DFT results

Formula  Space group  Case  Method  Remark  Electron-wind coefficient K, the wind's effective charge times the resistivity (negative if pushed along the electron flow) (current along the jump) [μΩ cm]
Al  Fm-3m, no. 225  exchange of a solute Mg atom with a neighboring Al vacancy, 2.83 Å jump with fractional vector 0, 0.5, 0.5  PBEsol + a wind-force scattering model  the same calculation in r2SCAN missed its lab check; the calculated sign isn't robust  4